DFT results

monoclinic HfZrS₂Se₂ (C2/m, No. 12), two-dimensional (2D) nanosheet, 1L
functional: HSE06@PBE
calculated band gap: 1.30 eV

tetragonal NaMgAs(001) surface (P4/nmm, No. 129), film 14.4 angstroms in thickness
functional: HSE03
electron affinity: 1.77 eV

PtSSe, Cl(S) in a sheet, 1 out of 12
functional: DFT (PBEsol)
lattice constant a: 3.618 Å
height between the outermost atoms: 2.763 Å
mean distance from the doped site to its 3 nearest neighbours: 2.553 Å
change in area per atom: 0.215 %

trigonal WMoSe₃Te (P3m1, No. 156), v(Se)⁰ (site 1 of 3), supercell of 24 atoms
functional: B3LYP
calculated widest gap near the Fermi level: 0.890 eV
calculated gap between filled and empty levels: 0.890 eV

orthorhombic ScAlN₂ (Pna2₁, No. 33)
functional: PET-OMat-S (machine-learned potential)
formation energy: -1.55 eV/atom

orthorhombic HgB₂CSi (Pmn2₁, No. 31)
functional: DFT-LDA
density of states within about 0.4 eV of the Fermi level: 0.117 states/eV per atom

α-platinic oxide (P6₃mc, No. 186), two-dimensional (2D) nanosheet, thickness of 5 layers
functional: PBE+D3(BJ)
remark: doubtful
electron affinity: 5.49 eV

Zr6CN3 (R3), O substituting for N (site 3 of 3), 1 in 12
functional: r2SCAN meta-GGA
substitution energy: -2.08 eV

WCu5 (P6322)
functional: PET-OMat-S (machine-learned potential)
bulk modulus: 164 GPa

orthorhombic PdNiGe(100) surface (Pmn2₁, No. 31), film 5.8 angstroms in thickness
functional: DFT (PBE)
work function: 4.64 eV

monoclinic AlPN₂ (C2/m, No. 12), two-dimensional (2D) nanosheet, 1L
functional: MACE-MPA-0 (machine-learned potential)
remark: doubtful: it includes the strain energy of another functional's geometry
formation energy: -0.47 eV/atom

hexagonal BaAgAs (P6₃/mmc, No. 194), v(Ag)⁰, 24-atom host supercell, chemical potentials taken from the elemental phases
functional: SevenNet-0 (machine-learned potential)
formation energy: 0.41 eV

zinc-blende GaAs (F-43m), (110) surface, 16.3 Å film
functional: PET-OMat-S (machine-learned potential)
surface energy: 0.55 J/m2
observed: surface energy 0.76 J/m² (single crystal, (110) face, double cantilever beam)

trigonal Al₃PAs₂ (P3m1, No. 156), Ti(Al) (site 2 of 6), 1 out of 18
functional: DFT-LDA
net spin moment of the cell: 1.001 μB
largest spin moment on one atom: 0.693 μB

rhombohedral ZrTiCSe (R3m, No. 160), Te(Se), 1 out of 7
functional: RPBE
remark: doubtful: it includes the strain energy of another functional's geometry
substitution energy: 1.37 eV

hexagonal SnSiC₂ (P6₃mc, No. 186)
functional: HSE06@PBE
calculated band gap: 1.96 eV

TaNbN2 (P-6m2), neutral O interstitial, 36-atom cell
functional: DFT-LDA
density of states within about 0.4 eV of the Fermi level: 0.084 states/eV per atom

hcp scandium
functional: rSCAN
density of states within about 0.2 eV of the Fermi level: 1.822 states/eV per atom
mean Fermi velocity: 2.529 10⁵ m/s

trigonal YAlN₂(112̄0) surface (P3m1, No. 156), film 6.9 angstroms in thickness
functional: HSEsol
calculated smallest direct gap: 2.581 eV

rhombohedral Cs₂ClBr (R3̄m, No. 166), S(Br), 1 out of 7
functional: PBEsol+D3(BJ)
remark: doubtful: it includes the strain energy of another functional's geometry
substitution energy: 3.34 eV

SrCu2O3 (Pmmn), (100) surface, 8.0 Å film
functional: r²SCAN+D4
surface energy: 1.09 J/m2

MgAgSb (I-4m2), under +1.2% of biaxial strain in the (001) plane
functional: DFT (PBEsol)
lattice constant a: 4.631 Å
lattice constant c: 6.367 Å

orthorhombic Cd₃SeS₂(100) surface (Imm2, No. 44), film 4.2 angstroms in thickness
functional: r2SCAN meta-GGA
mean distance to the nearest neighbour: 2.483 Å
distance between the film's outermost nuclei: 2.830 Å
shortest distance between two atoms: 2.460 Å

rock-salt silver monochloride(001) surface, film 5.4 angstroms in thickness
functional: WC
calculated smallest direct gap: 2.156 eV
observed: bulk AgCl (Fm-3m): smallest direct gap 5.15 eV

RuNiSi2 (Pmn21), (100) surface, 6.0 Å film
functional: PET-OMat-S (machine-learned potential)
surface energy: 1.80 J/m2

hexagonal nickel monoselenide (P6₃/mmc, No. 194), Ni(Se)⁰, supercell of 32 atoms
functional: DFT-LDA
density of states within about 0.4 eV of the Fermi level: 0.814 states/eV per atom

GaSn (I-4m2), (100) surface, 11.1 Å film
functional: DFT (PBE)
surface energy: 0.30 J/m2

trigonal CdZn₃O₄ (P3m1, No. 156), N(O) (site 3 of 8), 1 out of 24
functional: r2SCAN meta-GGA
net spin moment of the cell: 1 μB
largest spin moment on one atom: 0.365 μB

zinc-blende SiGe (F-43m), (110) surface, 4.0 Å film, hydrogen-capped
functional: DFT-LDA
remark: doubtful: it includes the strain energy of another functional's geometry
surface energy relative to the bulk and H2 molecules: 0.052 J/m²

orthorhombic InGa₂As₃(100) surface (Imm2, No. 44), film 4.1 angstroms in thickness
functional: PET-MAD-S 1.6+D3(BJ) (machine-learned potential)
surface energy: 0.63 J/m2

tetragonal BaGaO₂F (P4/mmm, No. 123)
functional: DFT-LDA
bulk modulus: 152 GPa

W₂Mo₂S₅Se₃, I(Se) (site 2 of 3) in a sheet, 11.1% I doping
functional: HSEsol
calculated gap between filled and empty levels: 1.122 eV
net spin moment of the cell: 1 μB
largest spin moment on one atom: 0.777 μB